r²SCAN gives Co on Ru's site in hcp Ru [P63/mmc] an on-site magnetic moment of the solute of 1.5 μB and a defect-induced magnetic moment change ΔM of 1.4 μB. scalar-relativistic Hartree-Fock gives a neutral Pd atom interacting with a neutral I atom in vacuum (lowest-energy state found, with respect to the isolated atoms) (remark: not checked against measurements) an interaction energy at a separation of 0.8 Å of 687.9 eV, an interaction energy at a separation of 0.9 Å of 437.6 eV, an interaction energy at a separation of 1 Å of 282.6 eV, an interaction energy at a separation of 1.1 Å of 180.5 eV, an interaction energy at a separation of 1.2 Å of 115.1 eV and an interaction energy at a separation of 1.3 Å of 73.83 eV. DD-PBE0 gives F on O's site in amorphous InGaZnO4 (cooled at 270 K/ps) (Fermi level at the conduction band minimum, against ½F2 and ½O2) (remark: a learned potential made the glass; not checked against measurements) a formation energy standard deviation among defect sites, charge +1 of 0.38 eV. rev-vdW-DF2 predicts that surface-bound SiH<sub>3</sub> on the (110) facet of molybdenum (lateral cell area: 1.12 nm²) has a WF at 0.9 per nm² of 4.77 eV, a q<sub>Bader</sub> per adsorbate (average, 0.9 nm⁻²) of -0.50 e, a WF at 1.8 per nm² of 4.68 eV, a q<sub>Bader</sub> per adsorbate (average, 1.8 nm⁻²) of -0.46 e, a WF at 2.7 per nm² of 4.66 eV and a q<sub>Bader</sub> per adsorbate (average, 2.7 nm⁻²) of -0.46 e. HSE gives substitutional Mn on the Ga site in wurtzite gallium nitride [P6<sub>3</sub>mc] (total spin moment of 4 μB in the 0 charge state and 5 μB in the -1 charge state) a configuration coordinate displacement ΔQ for the 0/-1 transition of 1.22 amu^½ Å and a peak atomic displacement for the 0/-1 charge-state pair of 0.17 Å. r²SCAN gives a C–Lu defect pair (C<sub>O</sub>–Lu<sub>Hf</sub>) in monoclinic hafnia [P2<sub>1</sub>/c] (charge +3, at a 3-fold site of O, C1 symmetry, local vibrational mode: the 3rd highest of 3, mostly of atoms other than the defect's C) (remark: its lab check passed, but had no case like this; the structure may be metastable in r2SCAN; may lie within the host's longitudinal optical band) a wave number within the harmonic approximation of 846 cm^-1 and a harmonic frequency with ¹³C substituted for ¹²C at the defect C atom of 843 cm^-1. r²SCAN gives an O atom (bonded to 1 In, 1 Ga and 1 Zn; 3.04 Å from the defect) at an O vacancy holding one H (charge +1; as H on metal; the missing O was bonded to 1 Ga and 2 Zn; nearest metals Ga at 1.9 Å, Zn at 2.0 Å, Zn at 2.8 Å, Zn at 3.0 Å and Zn at 3.3 Å) in non-crystalline In–Ga–Zn oxide with [In]:[Ga]:[Zn] = 2:1:1 (remark: not checked against measurements; a learned potential made the glass; without the cell's charged background, about 0.2 eV higher per unit of positive charge; with the core hole its sign may differ) an initial-state O 1s binding energy relative to the average for oxygen in the defect-free film of -0.10 eV and an initial-state O 1s core-level shift (CLS) from the same atom's binding energy in the pristine structure of 0.17 eV. r²SCAN gives interstitial Ru in Ru2Al3 [I4/mmm] (remark: not checked against measurements; a lower path may exist; uses lower magnetic states in which it wasn't relaxed) an activation volume of migration along the c axis of 1.7 Å3, a Vineyard attempt frequency along c of 1.9 THz and a modulus of the saddle-point imaginary phonon frequency for c-axis migration of 1.5 THz.